DFT results

Sn2ZnSe3 (P-3m1) by PET-OMAD-S (machine-learned potential) -> shear modulus (Hill average) 20.70 GPa, Young's modulus (Hill average) 55.45 GPa, elastic constant C11 74.42 GPa, elastic constant C12 43.47 GPa, elastic constant C13 47.30 GPa, elastic constant C33 99.33 GPa
geikielite (MgTiO3) (R-3, rhombohedral) by rigid-ion Morse (force field) -> shear modulus (Hill average) 78.89 GPa, Young's modulus (Hill average) 204.1 GPa, elastic constant C11 324.2 GPa, elastic constant C12 127.8 GPa, elastic constant C13 81.59 GPa, elastic constant C33 267.6 GPa
SnSiO4 (Cmmm) by PET-OMat-S (machine-learned potential) -> shear modulus (Hill average) 117.6 GPa, Young's modulus (Hill average) 298.9 GPa
Sn3SiGe4 (P-43m) by PET-OMat-S (machine-learned potential) -> shear modulus (Hill average) 30.34 GPa, Young's modulus (Hill average) 75.82 GPa, elastic constant C11 78.64 GPa, elastic constant C12 36.34 GPa, elastic constant C44 38.64 GPa
TiNb5N6 (P-6m2, hexagonal) by PET-MAD-S 1.6 (machine-learned potential) -> shear modulus (Hill average) 184.4 GPa, Young's modulus (Hill average) 438.9 GPa, elastic constant C11 488.9 GPa, elastic constant C12 153.7 GPa, elastic constant C13 61.90 GPa, elastic constant C33 590.3 GPa
V2MoRu3Si3 (Amm2) by PET-OMAD-S (machine-learned potential) -> shear modulus (Hill average) 102.7 GPa, Young's modulus (Hill average) 268.7 GPa, Poisson's ratio (Hill average) 0.308, longitudinal speed of sound in a polycrystal 6.788 km/s, transverse speed of sound in a polycrystal 3.576 km/s, elastic Debye temperature 500.6 K
Cs4RhCuC4 (P-3m1) by PET-OMat-S (machine-learned potential) -> shear modulus (Hill average) 11.08 GPa, Young's modulus (Hill average) 29.59 GPa, elastic constant C11 30.77 GPa, elastic constant C12 20.30 GPa, elastic constant C13 6.02 GPa, elastic constant C33 198.6 GPa
In2BSb3 (I-4m2, tetragonal) by PET-OMat-S (machine-learned potential) -> shear modulus (Hill average) 22.93 GPa, Young's modulus (Hill average) 59.57 GPa, elastic constant C11 77.44 GPa, elastic constant C12 29.77 GPa, elastic constant C13 37.61 GPa, elastic constant C33 80.95 GPa
W3MoSi8 (C2/m) by PET-OMat-S (machine-learned potential) -> shear modulus (Hill average) 158.8 GPa, Young's modulus (Hill average) 381.1 GPa
Fe3Co2Ni (P4/mmm, tetragonal) by DFT (LDA) -> shear modulus (Hill average) 52.19 GPa, Young's modulus (Hill average) 146.0 GPa, elastic constant C11 256.4 GPa, elastic constant C12 247.6 GPa, elastic constant C13 226.6 GPa, elastic constant C33 255.4 GPa
Cr6GaAl (Pm-3) by MACE-MPA-0 (machine-learned potential) -> shear modulus (Hill average) 113.6 GPa, Young's modulus (Hill average) 282.0 GPa, elastic constant C11 370.8 GPa, elastic constant C12 87.36 GPa, elastic constant C44 97.88 GPa, Poisson's ratio (Hill average) 0.242
NbWSi4 (F222, orthorhombic) by PET-OMat-S (machine-learned potential) -> shear modulus (Hill average) 117.7 GPa, Young's modulus (Hill average) 291.9 GPa